Computed values

crystal & method & bulk modulus [GPa] & observed \\
\hline
rutile-type cobalt difluoride & SevenNet-l3i5 (machine-learned potential) & 94 & bulk modulus = 102 GPa \\